Within PBEsol on HSE06 geometries, C substituting for La in hexagonal lanthanum sesquioxide (P-3m1, #164) (charge +3, spin 1, about C1 symmetry, nucleus: La with 7 O at 2.29 to 2.71 Å, 6.38 Å from the atom with the most spin) (remark: a lower, rearranged state exists; not fully relaxed; the isotropic part lacks core polarization) is found to have a ¹³⁹La isotropic hyperfine coupling constant of -11.3 MHz and a b(¹³⁹La) (A∥ = a_iso + 2b) of 17.5 MHz.